Q: What does PBEsol + Boltzmann transport with a constant relaxation time give for L10 ZnPt (structure optimized with r2SCAN) (remark: the same calculation in r2SCAN missed its lab check on Hall coefficients for a constant mean free path)?
A: The ordinary low-field Hall coefficient RH for B ∥ a at 295 K (negative for electrons) is -0.158 ×10⁻¹⁰ m³/C, the RH (ordinary, B → 0, B ∥ c, T = 295 K, negative if electron-like) is 1.66 ×10⁻¹⁰ m³/C and the directional mean of the ordinary Hall coefficient for ωcτ ≪ 1 at 295 K (RH < 0 for electrons) is 0.448 ×10⁻¹⁰ m³/C.

Q: What does PBEsol + Boltzmann transport with a constant mean free path give for cubic Y-Ru-Cd compound Y4RuCd (space group F-43m) (structure optimized with r2SCAN) (remark: the same calculation in r2SCAN missed its lab check)?
A: The weak-field ordinary Hall coefficient at 295 K is 2.42 ×10⁻¹⁰ m³/C.

Q: What does PBEsol + Boltzmann transport with a constant relaxation time give for trigonal rhodium germanide RhGe4 (space group P3_121) (structure optimized with r2SCAN) (remark: the same calculation in r2SCAN missed its lab check on Hall coefficients for a constant mean free path; so anisotropic that a polycrystal's value can lie far from the mean)?
A: The ordinary low-field Hall coefficient RH for B ∥ a at 295 K (negative for electrons) is 11.4 ×10⁻¹⁰ m³/C, the RH (ordinary, B → 0, B ∥ c, T = 295 K, negative if electron-like) is 22.7 ×10⁻¹⁰ m³/C and the directional mean of the ordinary Hall coefficient for ωcτ ≪ 1 at 295 K (RH < 0 for electrons) is 15.1 ×10⁻¹⁰ m³/C.

Task: estimate the LAK + Boltzmann transport with a constant relaxation time result for YPt2In (space group P63/mmc) (r2SCAN structure) (remark: the same calculation in r2SCAN missed its lab check on Hall coefficients for a constant mean free path; the mean Hall coefficient's sign depends on the scattering that is assumed).
Answer: ordinary low-field Hall coefficient RH for B ∥ a at 295 K (negative for electrons) -0.483 ×10⁻¹⁰ m³/C, RH (ordinary, B → 0, B ∥ c, T = 295 K, negative if electron-like) 2.00 ×10⁻¹⁰ m³/C and directional mean of the ordinary Hall coefficient for ωcτ ≪ 1 at 295 K (RH < 0 for electrons) 0.344 ×10⁻¹⁰ m³/C

Task: estimate the r2SCAN + Boltzmann transport with a constant relaxation time result for hexagonal lithium copper phosphide Li2CuP (space group P6_3/mmc) (structure optimized with r2SCAN) (remark: this method missed its lab check on Hall coefficients for a constant mean free path; so anisotropic that a polycrystal's value can lie far from the mean).
Answer: ordinary low-field Hall coefficient RH for B ∥ a at 295 K (negative for electrons) -30.8 ×10⁻¹⁰ m³/C, RH (ordinary, B → 0, B ∥ c, T = 295 K, negative if electron-like) 15.8 ×10⁻¹⁰ m³/C and directional mean of the ordinary Hall coefficient for ωcτ ≪ 1 at 295 K (RH < 0 for electrons) -15.2 ×10⁻¹⁰ m³/C

Task: estimate the PBEsol + Boltzmann transport with a constant relaxation time result for cubic calcium rhodium hydride Ca4Rh3H12 (space group Im-3m) (structure optimized with r2SCAN) (remark: the same calculation in r2SCAN missed its lab check on Hall coefficients for a constant mean free path; the mean Hall coefficient's sign depends on the scattering that is assumed).
Answer: weak-field ordinary Hall coefficient at 295 K 0.409 ×10⁻¹⁰ m³/C

Task: estimate the HSE06 + Boltzmann transport with a constant mean free path result for La3Se4 (space group I-43d) (r2SCAN structure) (remark: the same calculation in r2SCAN missed its lab check; without dispersion, so weakly bound layers or chains may lie too far apart).
Answer: weak-field ordinary Hall coefficient at 295 K -10.6 ×10⁻¹⁰ m³/C

Task: estimate the LAK + Boltzmann transport with a constant relaxation time result for monoclinic cesium copper selenide Cs3Cu8Se6 (space group C2/m) (relaxed using the r2SCAN functional, b the shortest axis and a the longest) (remark: the same calculation in r2SCAN missed its lab check on Hall coefficients for a constant mean free path; the mean Hall coefficient's sign depends on the scattering that is assumed; so anisotropic that a polycrystal's value can lie far from the mean; numerically unsure, as it hardly conducts in one direction).
Answer: directional mean of the ordinary Hall coefficient for ωcτ ≪ 1 at 295 K (RH < 0 for electrons) -3.05 ×10⁻¹⁰ m³/C

Task: estimate the r2SCAN + Boltzmann transport with a constant relaxation time result for hexagonal Ca-Hg compound CaHg3 (space group P6_3/mmc) (structure optimized with r2SCAN) (remark: this method missed its lab check on Hall coefficients for a constant mean free path; a component's sign depends on the scattering that is assumed).
Answer: ordinary low-field Hall coefficient RH for B ∥ a at 295 K (negative for electrons) -1.44 ×10⁻¹⁰ m³/C, RH (ordinary, B → 0, B ∥ c, T = 295 K, negative if electron-like) -0.069 ×10⁻¹⁰ m³/C and directional mean of the ordinary Hall coefficient for ωcτ ≪ 1 at 295 K (RH < 0 for electrons) -0.985 ×10⁻¹⁰ m³/C

Task: estimate the r2SCAN with spin–orbit coupling + Boltzmann transport with a constant mean free path result for LiIr3 (space group Imm2) (r2SCAN structure, axes a < c < b) (remark: the same calculation in r2SCAN missed its lab check).
Answer: ordinary low-field Hall coefficient RH for B ∥ a at 295 K (negative for electrons) 1.21 ×10⁻¹⁰ m³/C, ordinary Hall coefficient for B ∥ b and ωcτ ≪ 1 at 295 K (RH < 0 for electrons) 0.858 ×10⁻¹⁰ m³/C, RH (ordinary, B → 0, B ∥ c, T = 295 K, negative if electron-like) 1.30 ×10⁻¹⁰ m³/C and directional mean of the ordinary Hall coefficient for ωcτ ≪ 1 at 295 K (RH < 0 for electrons) 1.12 ×10⁻¹⁰ m³/C

Q: What does HSE06 + Boltzmann transport with a constant mean free path give for Sc3Rh5B2 (space group P4/mbm) (r2SCAN structure) (remark: the same calculation in r2SCAN missed its lab check; so anisotropic that a polycrystal's value can lie far from the mean)?
A: The ordinary low-field Hall coefficient RH for B ∥ a at 295 K (negative for electrons) is 7.81 ×10⁻¹⁰ m³/C, the RH (ordinary, B → 0, B ∥ c, T = 295 K, negative if electron-like) is 17.4 ×10⁻¹⁰ m³/C and the directional mean of the ordinary Hall coefficient for ωcτ ≪ 1 at 295 K (RH < 0 for electrons) is 11.0 ×10⁻¹⁰ m³/C.

Task: estimate the HSE06 + Boltzmann transport with a constant relaxation time result for cubic strontium platinum silicide SrPtSi (space group P2_13) (structure optimized with r2SCAN) (remark: the same calculation in r2SCAN missed its lab check on Hall coefficients for a constant mean free path).
Answer: weak-field ordinary Hall coefficient at 295 K 11.1 ×10⁻¹⁰ m³/C